Calculated properties

rVV10 run on WHfTeS3 in No. 8 finished: calculated bandgap energy = 0.00 eV
vdW-DF run on ScIrCoIn in F-43m, (110) surface, 6.7 Å film (remark: doubtful: it includes the strain energy of another functional's geometry) finished: E_surf = 1.50 J/m2
PBEsol run on Pb2OPo in P4/nmm finished: calculated bandgap energy = 0.43 eV
rVV10 run on InGa3Se4 in Pmm2, Sb substituting for Se (site 2 of 4), 1 in 16 finished: calculated E_gap (HOMO-LUMO) = 0.000 eV
HSE06 run on ordered MgSn0.5Si0.5P2 in No. 82, (100)-oriented surface, 11.6 Å film finished: mean nearest-neighbor separation = 2.351 Å, film thickness measured between the outermost atomic centers = 11.39 Å, closest atom–atom distance = 2.235 Å
vdW-DF3-opt1 run on ordered In0.6Ga0.4N in No. 119 finished: calculated E_gap (HOMO-LUMO) = 0.027 eV
HSE06 run on keithconnite (Pd20Te7), Se_Te center (12-fold site), 1 in 14 finished: average DOS within approximately ±0.4 eV of the Fermi level = 0.333 states/eV per atom
r2SCAN run on ZnInAl10 in No. 12 finished: volume = 16.6 A^3/atom
r2SCAN run on BeZn2Te3 in No. 156 finished: volume = 26.6 A^3/atom
HSE06 run on rocksaline MgMoN2, Ca_Mo center, 1 in 8 (remark: doubtful: the moment doesn't fit the electron count, so bands are partly filled on this k-mesh) finished: calculated E_gap (HOMO-LUMO) = 0.000 eV, net μ_spin per cell = 2.222 Bohr magnetons, highest spin moment of any atom = 0.411 Bohr magnetons
PBEsol run on MoCo2Al in No. 225, Co_Mo⁰ center, 32-atom cell (remark: doubtful) finished: net μ_spin per cell = 22.4 Bohr magnetons
OFR2 run on LaCoC in No. 14, (001)-oriented surface, 11.1 Å film finished: average DOS within approximately ±0.2 eV of the Fermi level = 0.700 states/eV per atom